Q: What does r2SCAN+rVV10 give for the reaction Hf(NMe2)4 → C8H23HfN4* + H* (by C-H scission, on the surface's metal atoms; Hf(NMe2)4 = tetrakis(dimethylamido)hafnium) at a full inhibitor layer of ethanol (bound by EtOH → C2H5O* + ½ H2; 7.8 per nm²), less one molecule per cell, on pristine cubic TaN(100), distorted (1.54 nm² periodic slab model) (remark: the ideal slab's distortion is peculiar to this cell)?
A: The reacting C···H separation at the transition state is 1.94 angstrom, the reacting H···Ta separation at the transition state is 1.88 angstrom and the reacting C···Ta separation at the transition state is 3.53 angstrom.

Task: estimate the transition-state theory on ωB97M-V//r2SCAN+rVV10 result for the reaction O-H* + Mo(cht)(CO)3 → O-Mo(CO)3(cht·H)* (Mo(cht)(CO)3 = tricarbonyl(cycloheptatriene)molybdenum) on hydroxylated ZrO$_{2}$($\bar{1}$11) in the monoclinic phase, with 4.5 bridging OH/nm² (1.33 nm² supercell, gas pressure 10 Pa) (remark: r2SCAN+rVV10 missed its lab check on sticking probabilities; a lower, reacted state exists; includes a rearrangement of the surface).
Answer: Arrhenius parameter E$_{a}$ for the rate constant from the adsorbed state at 250 °C 1.04 eV, log10[k(250 °C)/s⁻¹] for the adsorbed precursor state reacting 2.2 and log10 of the site-normalised forward rate (s⁻¹) at 250 °C, reverse step neglected -2.0

Task: estimate the r2SCAN+rVV10 result for the reaction C3H4F3S* → C3H4F3* + S* at a full inhibitor layer of CF3C2H4SH (bound by CF3C2H4SH → C3H4SF3* + ½ H2; 5.9 per nm²) on bare Mo(110) surface (1.54 nm² periodic slab model) (remark: this method missed its lab check on layers' densities and losses; the top and products are at different molecules of the layer).
Answer: activation energy E$_{a}$ 0.74 eV

Q: What does r2SCAN+rVV10 give for the reaction Si-H* + HfCp(NMe2)3 → Si-Hf(NMe2)3* + CpH (HfCp(NMe2)3 = (cyclopentadienyl)tris(dimethylamido)hafnium) on H/Si(110) (1 H on each first-layer Si) (1.25 nm² periodic slab model)?
A: The final-state (FS) bond length of the new Hf–Si bond is 2.79 angstrom.

Task: estimate the r2SCAN+rVV10 result for the reaction Ru(EtCp)2 → C14H17Ru* + H* (by C-H scission; Ru(EtCp)2 = bis(ethylcyclopentadienyl)ruthenium) at a full inhibitor layer of bis(dimethylamino)dimethylsilane (bound by SiMe2(NMe2)2 + H* → SiC4H12N* + C2H7N; 1.9 per nm²) on disordered RuO$_{2}$ on Ru(0001) with an OH density of 3.8 nm⁻² (ruthenium native-oxide model) (1.57 nm² periodic slab model) (remark: an unconfirmed saddle; one patch of a glass that a learned potential made).
Answer: transition-state Bader charge of the reacting Ru atom 1.27 e, transition-state Bader charge of the reacting O atom -1.05 e, transition-state Bader charge of the reacting C atom -0.20 e and transition-state Bader charge of the reacting H atom 0.52 e

Q: What does optB88-vdW//r2SCAN+rVV10 give for the reaction Ru(tmm)(CO)3 → C7H5O3Ru* + H* (by C-H scission; Ru(tmm)(CO)3 = tricarbonyl(trimethylenemethane)ruthenium) at a full inhibitor layer of 3-hexyne (bound by hexyne → C6H9* + ½ H2; 3.0 per nm²) on bare Pt(111) surface (1.67 nm² periodic slab model) (remark: not checked against measurements)?
A: The ΔE$_{rxn}$ (separated reactants → adsorbed products) is 1.66 eV.

Q: What does optB88-vdW//r2SCAN+rVV10 give for tetrakis(ethylmethylamido)hafnium adsorbed on amorphous Al$_{2}$O$_{3}$ with 7.2 × 10¹⁴ F atoms/cm² (2.22 nm² periodic slab model) (remark: not checked against measurements; includes a rearrangement of the surface; one patch of a glass that a learned potential made; the slab has a lower form)?
A: The adsorption energy of the intact molecule, negative when bound is -3.14 eV.

Task: estimate the rev-vdW-DF2//r2SCAN+rVV10 result for tetrakis(dimethylamido)molybdenum adsorbed on a full inhibitor layer of butanethiol (bound by BuSH → C4H9S* + ½ H2; 6.1 per nm²), less one molecule per cell, on bare W(110) (1.48 nm² cell) (remark: not checked against measurements; the reference layer relaxed to a lower form).
Answer: adsorption energy of the intact molecule, negative when bound -0.50 eV

Q: What does transition-state theory on optB88-vdW//r2SCAN+rVV10 give for the reaction Ru(PhEt)(Et-chd·H)* + H2 → Ru(Et-chd·H)(H2)* + PhEt (with the co-reactant's H-H bond parted) on a-TiO$_{2}$ substrate with 4.1 OH per nm² after the Ru(PhEt)(Et-chd) precursor has reacted with a surface O-H group to give bound O-Ru(PhEt)(Et-chd·H) (1.46 nm² supercell, gas pressure 10 Pa) (remark: not checked against measurements; a lower path may exist; an approximate top, which may be no true saddle; one patch of a glass that a learned potential made; the precursor's own reaction is doubtful)?
A: The Arrhenius parameter E$_{a}$ for the rate constant from the adsorbed state at 250 °C is 1.18 eV, the log10[k(250 °C)/s⁻¹] for the adsorbed precursor state reacting is 0.5 and the base-10 logarithm of the reactive sticking coefficient, 250 °C is -11.7.

Task: estimate the transition-state theory on ωB97M-V//r2SCAN+rVV10 result for the reaction O-H* + Hf(NMe2)4 → O-Hf(NMe2)3* + HNMe2 (Hf(NMe2)4 = tetrakis(dimethylamido)hafnium) at a full inhibitor layer of isopropanol (bound by iPrOH + OH* → C3H7O* + H2O; 5.0 per nm²) on amorphous HfO$_{2}$ with 6.7 OH/nm² (1.19 nm² supercell, gas pressure 10 Pa) (remark: not checked against measurements; from a constrained structure, not a true saddle; one patch of a glass that a learned potential made; with estimated vibrations).
Answer: log10[k(250 °C)/s⁻¹] for the adsorbed precursor state reacting -33.0

Task: estimate the r2SCAN+rVV10 result for the reaction [C4H10O3Si]* + Ru(tmm)(CO)3 → [C4H10O3Si]Ru(tmm)(CO)2* + CO (Ru(tmm)(CO)3 = tricarbonyl(trimethylenemethane)ruthenium) at a full inhibitor layer of butyltrihydroxysilane (bound by Si(nBu)(OH)3 → SiC4H11O3* + ½ H2; 5.1 per nm²), less one molecule per cell, on bare Ru(0001) (1.57 nm² cell) (remark: the reference layer relaxed to a lower form).
Answer: reacting Ru···O separation at the transition state 2.22 angstrom and reacting Ru···C separation at the transition state 2.90 angstrom

Task: estimate the transition-state theory on ωB97M-V//r2SCAN+rVV10 result for bis(1-dimethylamino-2-propoxo)nickel adsorbed on amorphous Si3N4 with 4.3 NH2 and 4.3 NH per nm² (2.33 nm² cell, gas at 10 Pa) (remark: not checked against measurements; a lower, reacted state exists; one patch of a glass that a learned potential made; the slab has a lower form).
Answer: log10 of the equilibrium fractional coverage by the intact molecule at 250 °C, ignoring reactions -3.0

Task: estimate the transition-state theory on r2SCAN+rVV10 result for the reaction Hf(NMe2)4 → C8H23HfN4* + H* (by C-H scission; Hf(NMe2)4 = tetrakis(dimethylamido)hafnium) at a full inhibitor layer of aniline (bound by aniline → C6H6N* + ½ H2; 3.4 per nm²) on W-terminated WC(0001), bare (0.88 nm² supercell, gas pressure 10 Pa) (remark: not checked against measurements; crowded by its periodic images; from a constrained structure, not a true saddle; the layer has a lower form; with estimated vibrations).
Answer: log10 of the forward prefactor in s⁻¹ at 250 °C, with the adsorbed state as the initial state 8.3 and log10[k(250 °C)/s⁻¹] for the adsorbed precursor state reacting -11.5

Task: estimate the r2SCAN+rVV10 result for the reaction Ru(EtCp)2 → C14H17Ru* + H* (by C-H scission, on the surface's metal atoms; Ru(EtCp)2 = bis(ethylcyclopentadienyl)ruthenium) at a full inhibitor layer of butanoic acid (bound by nPrCOOH → C4H7O2* + ½ H2; 5.6 per nm²) on bare TiN(100) (1.78 nm² cell) (remark: not checked against measurements; from a constrained structure, not a true saddle).
Answer: energy of the transition state with respect to the separated reactants 4.15 eV, ΔE‡ (from the adsorbed state) 4.77 eV and shift of the transition-state energy by the inhibitor, inhibited less uninhibited surface, each at its best site 3.82 eV

Task: estimate the transition-state theory on optB88-vdW//r2SCAN+rVV10 result for the reaction O-H* + Mo(MeCp)(CO)2(NO) → O-Mo(CO)2(NO)* + MeCpH (Mo(MeCp)(CO)2(NO) = dicarbonyl(methylcyclopentadienyl)(nitrosyl)molybdenum) at a full inhibitor layer of acetic acid (bound by AcOH + OH* → C2H3O2* + H2O; 3.4 per nm²), less one molecule per cell, on amorphous SiO2 with 4.1 OH per nm² (1.45 nm² cell, gas at 10 Pa) (remark: not checked against measurements; a higher saddle may lie on the way; an unconfirmed saddle; one patch of a glass that a learned potential made; the slab has a lower form; with estimated vibrations).
Answer: log10[k(250 °C)/s⁻¹] for the adsorbed precursor state reacting -2.2

Q: What does r2SCAN+rVV10 give for the reaction [C2H3O2]* + Hf(OiPr)4 → OiPr* + [C2H3O2]Hf(OiPr)3* (Hf(OiPr)4 = tetraisopropoxohafnium) at a full inhibitor layer of acetic acid (bound by AcOH → C2H3O2* + ½ H2; 6.7 per nm²), less one molecule per cell, on bare Cu(111) surface (1.48 nm² periodic slab model) (remark: not checked against measurements; an unconfirmed saddle)?
A: The energy of the transition state with respect to the separated reactants is -0.33 eV and the ΔE‡ (from the adsorbed state) is 0.57 eV.